trigonal Na3ScIr2O9 (No. 164) by r²SCAN -> computed bandgap energy 0.40 eV
Ba2Mn2O5 (Cmcm) by r2SCAN+U -> heat of formation -2.52 eV per atom
trigonal NaLu2O2N (No. 164) by r²SCAN -> computed bandgap energy 2.52 eV
trigonal Sr3Pb2Ta4O15 (No. 165) by HSE -> computed Eg (direct) 4.45 eV, computed band-gap energy (incl. SOC) 4.17 eV, density 8.48 g/cm3, energy relative to competing phases 36 meV atom⁻¹